crystal  system  functional  remark  O 1s BE shift (initial state only) vs. mean O BE of the defect-free film [eV]  initial-state chemical shift of the O 1s XPS binding energy from the same atom's defect-free value [eV]
a-InGaZnO4 cooled at a rate of 270 × 10¹² K/s  O atom (bonded to 2 In and 2 Zn; 3.52 Å from the defect) at interstitial H (charge -1; as a hydroxyl; nearest metals Zn at 2.5 Å, Ga at 2.6 Å, Zn at 2.6 Å, Ga at 2.8 Å and In at 2.8 Å)  r²SCAN  not checked against measurements; a learned potential made the glass; it may ionize in a larger cell; metals trap two of the electrons, and in HSE06 such forms are almost never as stable as charge +1; without the cell's charged background, about 0.2 eV higher per unit of positive charge; with the core hole its sign may differ  -0.13  0.11
amorphous InGaO_x (In/Ga = 3/1)  O atom (bonded to 2 In and 1 Ga; 3.73 Å from the defect) at interstitial H (charge -1; as a hydroxyl; nearest metals In at 2.6 Å, Ga at 2.8 Å, Ga at 2.8 Å, In at 2.9 Å and Ga at 3.0 Å)  r²SCAN  not checked against measurements; a learned potential made the glass; it may ionize in a larger cell; metals trap two of the electrons, and in HSE06 such forms are almost never as stable as charge +1; without the cell's charged background, about 0.2 eV higher per unit of positive charge; with the core hole its sign may differ  -0.36  -0.14
amorphous InGaO_x (In/Ga = 1/5)  O atom (bonded to 1 In and 2 Ga; 2.81 Å from the defect) at interstitial H (charge -1; as H on metal; nearest metals Ga at 1.6 Å, In at 2.5 Å, Ga at 3.0 Å, Ga at 3.2 Å and Ga at 3.5 Å)  r²SCAN  not checked against measurements; a learned potential made the glass; usually not the lowest form at this charge; without the cell's charged background, about 0.2 eV higher per unit of positive charge; with the core hole its sign may differ  -0.11  -0.12
In-Ga-Zn oxide (amorphous, 1:1:4 metal atomic ratio)  O atom (bonded to 1 In, 1 Ga and 1 Zn; 3.84 Å from the defect) at an O vacancy (charge 0; the missing O was bonded to 1 Ga and 2 Zn; nearest metals Ga at 1.5 Å, Zn at 1.7 Å, Zn at 1.7 Å, Zn at 3.4 Å and Zn at 3.4 Å)  r²SCAN  not checked against measurements; a learned potential made the glass; with the core hole its sign may differ  -0.25  -0.04
In-Ga-Zn oxide (amorphous, 5:1:6 metal atomic ratio)  O atom (bonded to 1 In and 2 Zn; 2.74 Å from the defect) at an O vacancy holding one H (charge +1; as H on metal; the missing O was bonded to 4 In; nearest metals In at 1.9 Å, In at 2.3 Å, In at 2.3 Å, In at 2.4 Å and In at 3.8 Å)  r²SCAN  not checked against measurements; a learned potential made the glass; without the cell's charged background, about 0.2 eV higher per unit of positive charge; with the core hole its sign may differ  -0.27  0.40
In-Ga-Zn oxide (amorphous, 2:1:2 metal atomic ratio)  O atom (bonded to 1 In and 3 Zn; 3.65 Å from the defect) at an O vacancy (charge +2; the missing O was bonded to 2 In and 2 Zn; nearest metals In at 2.4 Å, Zn at 2.7 Å, In at 2.8 Å, Zn at 3.2 Å and In at 3.6 Å)  r²SCAN  not checked against measurements; a learned potential made the glass; includes a lasting rearrangement of the glass; without the cell's charged background, about 0.2 eV higher per unit of positive charge; with the core hole its sign may differ  0.11  0.29
In-Ga-Zn oxide (amorphous, 2:1:1 metal atomic ratio)  O atom (bonded to 4 In; 3.54 Å from the defect) at an O vacancy (charge 0; the missing O was bonded to 3 In and 1 Ga; nearest metals In at 1.5 Å, In at 1.9 Å, Ga at 2.4 Å, In at 2.8 Å and Zn at 3.2 Å)  r²SCAN  not checked against measurements; a learned potential made the glass; includes a lasting rearrangement of the glass; with the core hole its sign may differ  0.64  0.29
amorphous In-Zn oxide (In:Zn = 1:3)  O atom (bonded to 2 In and 2 Zn; 2.96 Å from the defect) at interstitial H (charge -1; as a hydroxyl; nearest metals Zn at 2.3 Å, Zn at 2.5 Å, Zn at 2.6 Å, In at 2.7 Å and Zn at 3.0 Å)  r²SCAN  not checked against measurements; a learned potential made the glass; it may ionize in a larger cell; metals trap two of the electrons, and in HSE06 such forms are almost never as stable as charge +1; without the cell's charged background, about 0.2 eV higher per unit of positive charge; with the core hole its sign may differ  0.12  -0.17
amorphous GaZnO_x (Ga/Zn = 1/5)  O atom (bonded to 4 Zn; 3.16 Å from the defect) at an O vacancy (charge +2; the missing O was bonded to 1 Ga and 2 Zn; nearest metals Zn at 2.3 Å, Zn at 2.6 Å, Zn at 2.7 Å, Zn at 2.7 Å and Ga at 3.1 Å)  r²SCAN  not checked against measurements; a learned potential made the glass; includes a lasting rearrangement of the glass; without the cell's charged background, about 0.2 eV higher per unit of positive charge; with the core hole its sign may differ  0.10  0.36